| crystal | symmetry | case | theory | remark | result |
|---|---|---|---|---|---|
| CsB₂PO₆ | No. 15 | - | HSE06 | - | calculated direct gap Eg^dir 7.14 eV; calculated electronic band gap Eg with SOC included 7.05 eV |
| Sr3C4N2 | P21/c | temperature: 300 | Boltzmann equation in PET-MAD, on a structure that the potential relaxed and DFT didn't | - | off-diagonal share of the lattice thermal conductivity at 300 K in an MLIP-based BTE calculation 17.32 %; Γ_4ph/Γ_total of heat-carrying modes (300 K, BTE, ML potential) 18.8 %; phonon mean free path at 50% cumulative lattice thermal conductivity at 300 K (BTE, machine-learning potential) 8.7 nm; lattice thermal conductivity κa at 300 K (Boltzmann transport, ML potential) 1.76 W m-1 K-1; κL along b at 300 K (BTE, MLIP) 1.46 W m-1 K-1; lattice thermal conductivity along the c axis at 300 K (BTE, MLIP) 1.93 W m-1 K-1 |
| MgP4 | P21/c | - | r2SCAN | - | bulk elastic modulus 64 GPa |
| Si₃B₃O₉N | No. 155 | - | GW (G0W0 from r²SCAN) | - | calculated band gap 9.29 eV |
| ScPSe₄ | No. 12 | - | HSEsol | - | volume per atom 26.2 Å^3/atom |
| BaW6Br3Cl11 | P21 | (001) surface | r2SCAN | - | valence band maximum below the vacuum level 6.55 eV |
| CaAg₂Si₂ | No. 51 | - | phonons alone in r²SCAN, at 300 K | - | electron MFP at 300 K (r²SCAN, incl. SOC correction if any) 9.1 nm; phonon-limited electrical resistivity at 300 K 20.04 μΩ·cm |
| ZnSc₈Hf₆N₁₅ | No. 166 | - | r2SCAN | - | photon-energy span of the optically clear window above the lowest-lying plasmon mode 0.75 eV; width of the hyperbolic energy window 0.00 eV; chroma C* 62; L* 43; CIELAB a* 61; b* (yellowness/blueness) -5 |
| TlYSe₄ | No. 140 | (001) surface plane | r²SCAN+rVV10 | may be polar | surface energy σ 0.59 J/m² |
| LaPt4Ag | F-43m | (331) surface | r2SCAN | - | surface energy σ 1.58 J/m² |
| CuAu₂TaTe₄ | No. 112 | - | derived from AMSET without the carriers' screening of phonons (r²SCAN's bands fitted to HSE06's, with spin-orbit coupling), and from the phonons' Boltzmann equation (r²SCAN) | - | figure of merit zT at 600 K and optimal electron doping, with κl scaled from its 300 K value 0.54 |
| Ga₂HfS₄ | No. 156 | - | r²SCAN+rVV10 | - | mass per unit volume 4.78 g cm⁻³; energy above the convex hull of competing phases 4 meV/atom; cohesive energy (E_coh) 4.79 eV per atom |
| BaLaZrTiN₄ | No. 99 | - | r²SCAN+rVV10 | - | photon-energy span of the optically clear window above the lowest-lying plasmon mode 0.00 eV; width of the hyperbolic energy window 0.00 eV; chroma C* 8; L* 53; CIELAB a* -5; b* (yellowness/blueness) -6 |
| Hf₅O₂N₅ | No. 12 | - | r2SCAN | - | r2SCAN plasma frequency 2.99 eV; r2SCAN resistivity of a square wire of width 8 nm at 300 K 37.8 μΩ·cm; electrical resistivity due to phonon scattering at 77 K, calculated with Ziman's formula and the r2SCAN functional 5.63 μΩ·cm; r2SCAN Drude scattering time τ at 300 K 10.9 fs; temperature coefficient of resistivity (TCR) due to electron-phonon scattering at 300 K, calculated with r2SCAN 0.445 % per K; resistivity anisotropy ρ_max/ρ_min (r2SCAN) 7.72 |
| Cu2CdSiS4 | Pc | - | HSE06 | - | enthalpy of formation -0.65 eV per atom |
| Ca₃Mg₆SnGeSi₃ | No. 173 | - | r2SCAN | - | bulk elastic modulus 53 GPa |